Task: estimate the r2SCAN+D3(BJ) result for F (fluorine) [R-3m] (remark: doubtful: two programs disagree under rVV10).
Answer: volume per atom 14.4 Å³/atom

Task: estimate the HISS+SOC result for C4F4S3 [P-1].
Answer: computed energy gap 4.15 eV